First-principles data

- Ga replacing Si near the interface of SiO$_2$ on the polar Al$_{0.25}$Ga$_{0.75}$N surfaces, a-SiO$_2$/Al$_{0.25}$Ga$_{0.75}$N(000-1) N-face, interface 2, 2.0 Å into the a-SiO$_2$, site bonded to 1 N and 3 O: HSE06 (remark: one site in one model; this method missed its lab check) thermodynamic charge-state transition energy (0/-1) from the valence band top of Al$_{0.25}$Ga$_{0.75}$N 1.21 eV, E$_{CBM}$(Al$_{0.25}$Ga$_{0.75}$N) − ε(0/-1) 2.51 eV, (0/-1) charge transition level above the VBM of amorphous SiO$_2$ 2.07 eV, trap depth below the conduction band of amorphous SiO$_2$, 0/-1 transition 5.41 eV
- •N≡Si2Ga dangling bond with an added F, near the interface of Si$_3$N$_4$ on polar-face Al$_{0.25}$Ga$_{0.75}$N, within amorphous Si$_3$N$_4$, 1.1 Å from interface 1 (Al$_{0.25}$Ga$_{0.75}$N (0001), metal face, against Si$_3$N$_4$): TASK (remark: one site in one model; one charge is only metastable; the glass itself may hold the carrier; a lower structure may be missing; the passivant doesn't stay bonded at the defect; the defect moves or rebonds away from this site; a nearby site is lower; a lower state of another sort isn't counted; the same calculation in HSE06 missed its lab check) thermodynamic charge-state transition energy (0/-1) from the valence band top of Al$_{0.25}$Ga$_{0.75}$N 0.33 eV
- an O vacancy near the interface of Al2O3 on Al0.25Ga0.75N(0001), 3.1 Å into the amorphous Al2O3 from interface 1, the Ga face, (0001), of Al0.25Ga0.75N against Al2O3, at a site bonded to 3 Al: r2SCAN (remark: one site in one model; a metastable level in HSE06; the same calculation in HSE06 missed its lab check) thermodynamic charge-state transition energy (+1/0) from the valence band top of Al$_{0.25}$Ga$_{0.75}$N 2.13 eV